Calculated properties

a bilayer of PtSSe (Se-Pt-S from the bottom) on PtSSe (S-Pt-Se from the bottom) sliding from AbC AcB to AbC BaC stacking (sites lettered from the bottom, anions in capitals) was studied in optB86b-vdW (remark: not checked against measurements), where its lattice const. (fixed to the 1L value) equals 3.625 Å, its change in the electrostatic potential step (top vacuum minus bottom vacuum) equals -165.4 mV, its switchable out-of-plane polarization P_2D (half the absolute change in dipole per area) equals 0.732 pC/m, its 2D elastic stiffness c11 (single layer) equals 77.1 N/m and its 2D elastic stiffness c12 (single layer) equals 21.2 N/m.

a bilayer of ZrSSe (Se-Zr-S from the bottom) on ZrS2 sliding from AbC AbC to AbC BcA stacking (sites lettered from the bottom, anions in capitals, strained to a common lattice) was studied in rev-vdW-DF2 (remark: not checked against measurements), where its in-plane lattice parameter a equals 3.685 Å, its change in the electrostatic potential step (top vacuum minus bottom vacuum) equals 42.8 mV and its switchable out-of-plane polarization P_2D (half the absolute change in dipole per area) equals 0.190 pC/m.

GaSe 4-layer slab, AbbA/BccB/CaaC/BccB stacking (sites lettered from the bottom, anions in capitals) was studied in optB86b-vdW (remark: not checked against measurements), where its lattice const. (fixed to the 1L value) equals 3.773 Å, its electrostatic potential of the top vacuum region relative to the bottom one equals -23.4 mV and its 2D electric polarization along the upward surface normal equals -0.207 pC/m.

Within rev-vdW-DF2, a bilayer of ZrSSe (Se-Zr-S from the bottom) on ZrSSe (S-Zr-Se from the bottom) sliding from AbC AbC to AbC BcA stacking (sites lettered from the bottom, anions in capitals) (remark: not checked against measurements) is found to have a lattice const. (fixed to the 1L value) of 3.713 Å.

Within LDA, a 180°-twisted heterobilayer of MgCl2 atop ZrS2 sliding from the stacking sequence AbC AcB to AbC BaC (sites lettered from the bottom, anions in capitals, strained to a common lattice) (remark: not checked against measurements) is found to have an in-plane lattice parameter a of 3.590 Å, a change in the electrostatic potential step (top vacuum minus bottom vacuum) of -34.1 mV, a switchable out-of-plane polarization P_2D (half the absolute change in dipole per area) of 0.151 pC/m, a sliding barrier out of AbC AcB stacking of 16.90 meV per unit cell, an area-normalized sliding barrier from AbC AcB stacking of 1.514 meV Å⁻² and a sliding barrier out of AbC BaC stacking of 4.67 meV per unit cell.

Within LDA, an α-In2Se3-type monolayer of In2SeTe2 (Se-In-Te-In-Te from the bottom) (relaxed from a polar start, fourfold metal below and sixfold above) (remark: not checked against measurements; another form is lower than the polar one) is found to have an in-plane lattice parameter a of 4.157 Å.

Within LDA, a bilayer of α-In2Se3-type In2S3 (fourfold side down) on α-In2Se3-type In2S3 (fourfold side up) sliding from AcBbA BcCaB to AcBbA CaAbC stacking (at -4% biaxial strain, sites lettered from the bottom, anions in capitals) (remark: not checked against measurements; a layer's own planes slip at some shifts, so it may keep its form only by symmetry) is found to have a lattice constant (fixed at the monolayer value under this strain) of 3.672 Å, a change in the electrostatic potential step (top vacuum minus bottom vacuum) of 16.1 mV, a switchable out-of-plane polarization P_2D (half the absolute change in dipole per area) of 0.071 pC/m and a theoretical shear strength for interlayer slip of 305 MPa.

Within LDA, α-In2Se3-type monolayer Ga2Se2Te (Se-Ga-Te-Ga-Se, bottom to top) (relaxed from a polar start, fourfold metal below and sixfold above) (remark: not checked against measurements; the polar form is unstable; another form is lower than the polar one) is found to have an in-plane lattice parameter a of 3.790 Å.

Within LDA, a PtSe2-supported SnSSe layer (Se-Sn-S bottom to top) under the AbC AcB → AbC BaC sliding transition (sites lettered from the bottom, anions in capitals, strained to a common lattice) (remark: not checked against measurements) is found to have an in-plane lattice parameter a of 3.687 Å.

Within optB86b-vdW, 4L GaS (stacking sequence AbbA CaaC AccA CbbC, from the bottom) (sites lettered from the bottom, anions in capitals) (remark: not checked against measurements) is found to have a lattice const. (fixed to the 1L value) of 3.592 Å, an electrostatic potential of the top vacuum region relative to the bottom one of 0.0 mV and a 2D electric polarization along the upward surface normal of 0.000 pC/m.

Within rev-vdW-DF2, a 6-layer WS2 multilayer stacked AbA BcB CaC AbA CaC BcB from the bottom up (sites lettered from the bottom, anions in capitals) (remark: not checked against measurements) is found to have a lattice const. (fixed to the 1L value) of 3.170 Å, an electrostatic potential of the top vacuum region relative to the bottom one of -61.0 mV and a 2D electric polarization along the upward surface normal of -0.540 pC/m.

a SnSe2-supported SnSSe layer (Se-Sn-S bottom to top) under the AbC AcB → AbC BaC sliding transition (sites lettered from the bottom, anions in capitals, strained to a common lattice) was studied in r2SCAN+rVV10 (remark: not checked against measurements), where its in-plane lattice parameter a equals 3.774 Å, its biaxial strain in the SnSe2 layer equals -1.08 %, its biaxial strain of the SnSSe (Se-Sn-S from the bottom) layer equals 1.02 %, its magnitude of the electrostatic potential difference between the vacua on either side of a lone SnSSe layer on this lattice equals 0.300 V, its change in the electrostatic potential step (top vacuum minus bottom vacuum) equals -17.3 mV and its switchable out-of-plane polarization P_2D (half the absolute change in dipole per area) equals 0.077 pC/m.

Within r²SCAN, an α-In2Se3-type monolayer of In2Se2Te (Se-In-Se-In-Te from the bottom) (relaxed from a polar start, fourfold metal below and sixfold above) (remark: not checked against measurements; another form is lower than the polar one) is found to have an in-plane lattice parameter a of 4.169 Å, a thickness measured from the bottom atomic plane to the top atomic plane of 6.86 Å, a height of the middle anion above the metals' mean of 0.437 Å, a 2D electric polarization along the upward surface normal of -8.5 pC/m and an out-of-plane electrostatic potential difference Δφ, vacuum above minus below of -0.960 V.

a 5-layer stack of H-MoTe2 in AbA BcB CaC BcB CaC stacking (sites lettered from the bottom, anions in capitals) was studied in r2SCAN+rVV10, where its lattice const. (fixed to the 1L value) equals 3.536 Å.

Within optB86b-vdW, two parallel WSi2N4 layers sliding from AbBcBbA BcCaCcB to AbBcBbA CaAbAaC registry (under a vertical pressure of 8 GPa, sites lettered from the bottom, anions in capitals) (remark: not checked against measurements) is found to have a lattice const. (fixed to the 1L value) of 2.908 Å, a change in the electrostatic potential step (top vacuum minus bottom vacuum) of -738.0 mV, a switchable out-of-plane polarization P_2D (half the absolute change in dipole per area) of 3.267 pC/m, a theoretical shear strength for interlayer slip of 1587 MPa, a 2D elastic stiffness c11 (single layer) of 559.0 N/m and a 2D elastic stiffness c12 (single layer) of 156.9 N/m.

Within r2SCAN+rVV10, a bilayer of GaSe-type Ga2SeTe (Te-Ga-Ga-Se from the bottom) on GaSe-type Ga2SeTe (Se-Ga-Ga-Te from the bottom) sliding from AbbA BaaB to AbbA CbbC stacking (sites lettered from the bottom, anions in capitals) (remark: not checked against measurements) is found to have a lattice const. (fixed to the 1L value) of 3.914 Å, a magnitude of the electrostatic potential step across a lone GaSe-type Ga2SeTe layer on this lattice of 0.357 V, an interlayer binding energy (in AbbA BaaB stacking) of 15.44 meV/Å², an interlayer sliding barrier for sliding away from AbbA BaaB stacking of 20.41 meV per unit cell, a sliding barrier per area (out of AbbA BaaB stacking) of 1.538 meV/Å² and a sliding energy barrier out of the AbbA CbbC stacking of 10.32 meV per unit cell.

a bilayer of GaSe-type In2SSe (S-In-In-Se from the bottom) on GaSe-type In2SSe (Se-In-In-S from the bottom) sliding from AbbA BaaB to AbbA CbbC stacking (sites lettered from the bottom, anions in capitals) was studied in r2SCAN+rVV10 (remark: not checked against measurements), where its lattice const. (fixed to the 1L value) equals 3.930 Å, its magnitude of the electrostatic potential step across a lone GaSe-type In2SSe layer on this lattice equals 0.173 V, its interlayer binding energy (in AbbA BaaB stacking) equals 15.31 meV/Å², its interlayer sliding barrier for sliding away from AbbA BaaB stacking equals 24.75 meV per unit cell, its sliding barrier per area (out of AbbA BaaB stacking) equals 1.851 meV/Å² and its sliding energy barrier out of the AbbA CbbC stacking equals 19.04 meV per unit cell.

Within LDA, MoSSe bilayer undergoing AbA BcB → AbA CaC interlayer sliding, layers S-Mo-Se (lower) and Se-Mo-S (upper) counted from the bottom (under a vertical pressure of 1 GPa, sites lettered from the bottom, anions in capitals) (remark: not checked against measurements) is found to have a lattice const. (fixed to the 1L value) of 3.182 Å, a change in the electrostatic potential step (top vacuum minus bottom vacuum) of 128.4 mV, a switchable out-of-plane polarization P_2D (half the absolute change in dipole per area) of 0.569 pC/m, a sliding energy barrier of 24.96 meV per unit cell, an energy barrier per unit area for interlayer sliding of 2.847 meV Å⁻² and a theoretical shear strength for interlayer slip of 789 MPa.

an α-In2Se3-type monolayer of AlGaSe3 (Se-Al-Se-Ga-Se from the bottom) (relaxed from a polar start, fourfold metal below and sixfold above) was studied in LDA (remark: not checked against measurements; another form is lower than the polar one), where its in-plane lattice parameter a equals 3.732 Å, its thickness measured from the bottom atomic plane to the top atomic plane equals 6.25 Å, its height of the middle anion above the metals' mean equals 0.355 Å, its 2D electric polarization along the upward surface normal equals -11.70 pC/m and its out-of-plane electrostatic potential difference Δφ, vacuum above minus below equals -1.322 V.

Within LDA, a CuInP2S6-type monolayer of CuInP2Se6 (at +2% biaxial strain, relaxed from a polar start, dipole pointing up) (remark: not checked against measurements) is found to have an in-plane lattice parameter a of 6.429 Å, a thickness measured from the bottom atomic plane to the top atomic plane of 3.42 Å, a 2D electric polarization along the upward surface normal of 2.73 pC/m, an out-of-plane electrostatic potential difference Δφ, vacuum above minus below of 0.308 V and a mean in-plane 2D stress (tension > 0) of 1.64 N/m.

Within r2SCAN+rVV10, a CuInP2S6-type monolayer of AgAlP2S6 (relaxed from a polar start, dipole pointing up) (remark: it has no polar well) is found to have an in-plane lattice parameter a of 6.017 Å.

a bilayer of α-In2Se3-type In2Te3 (fourfold side down) sliding from AbBcA BcCaB to AbBcA CaAbC stacking (sites lettered from the bottom, anions in capitals) was studied in r2SCAN+rVV10 (remark: a layer's own planes slip at some shifts, so it may keep its form only by symmetry), where its lattice const. (fixed to the 1L value) equals 4.324 Å.

a bilayer of SnSSe (Se-Sn-S from the bottom) on SnSSe (S-Sn-Se from the bottom) sliding from AbC AbC to AbC BcA stacking (sites lettered from the bottom, anions in capitals) was studied in optB86b-vdW (remark: not checked against measurements), where its lattice const. (fixed to the 1L value) equals 3.751 Å.

Within r2SCAN+rVV10, monolayer AgLaP2Se6 with a CuInP2S6-type structure (relaxed from a polar start, dipole pointing down) (remark: another form is lower than the polar one) is found to have an in-plane lattice parameter a of 6.704 Å.